Computed values

r²SCAN+rVV10 predicts that an isolated slab with 6 metal-atom layers built from bulk non-polar Pbcn ZrO$_2$ in the (100) orientation (H$_2$O adsorbed on both surfaces at 1 per 29 Å² each, indexed to lattice parameters 5.0, 5.6 and 5.2 Å) (remark: the same calculation in HSE06 missed its lab check; the Pbcn crystal isn't quite a minimum; sensitive to the arrangement of H; the k-mesh can miss a band edge) has an ionization energy from the bulk VBM averaged over both surfaces of 7.25 eV. r²SCAN+rVV10 gives a freestanding (110)-oriented HfO$_2$ thin film 8 cation layers thick, cut from the ferroelectric orthorhombic Pca2_1 phase (c as the polar axis, uptake of 3 H$_2$O per surface in a 36 Å² cell) (remark: not checked against measurements; sensitive to the arrangement of H; the k-mesh can miss a band edge) an ionisation energy (mean of both faces) of 5.83 eV, an EA (average of both surfaces) of 0.76 eV and a theoretical band gap (counting any surface states) of 5.07 eV. HSE06 on r²SCAN+rVV10 geometries predicts that a free-standing (100) film of 8 cation layers cut from antipolar orthorhombic (Pbca) Hf0.5Zr0.5O2 (indexed on a 10.0 × 5.2 × 5.1 Å cell, Hf and Zr in alternate planes, bare) (remark: not checked against measurements; the k-mesh can miss a band edge) has an ionisation energy (mean of both faces) of 8.12 eV, an EA (average of both surfaces) of 2.90 eV and a theoretical band gap (counting any surface states) of 5.22 eV.